Simulation summary

At the strained cells' stresses (r²SCAN) level, Ca6CBi2 (Fm-3m) (temperature: 900, bands: hse06, carriers: electrons, doping: 19) shows a longitudinal elastic modulus (AMSET input) of 76 GPa.
At the strained cells' stresses (r²SCAN) level, InZn2AuSb8 (P21) (temperature: 600, bands: hse06, carriers: holes, doping: 19) shows a longitudinal elastic modulus (AMSET input) of 73 GPa.
According to strained cells' stresses (r²SCAN+rVV10), 2H-WTe2 (P63/mmc) (temperature: 900, carriers: electrons, doping: 19) has a longitudinal elastic modulus (AMSET input) of 84 GPa.
At the strained cells' stresses (r²SCAN+rVV10) level, HgTe3 (C2) (temperature: 300, bands: hse06, carriers: electrons, doping: 19) shows a longitudinal elastic modulus (AMSET input) of 45 GPa.